[HSE06] ordered Cs0.5K0.5InPb in P4mm, tetragonal, Ca substituting for K, 1 in every 4 substituted (remark: doubtful): energy of substitution = -0.3 eV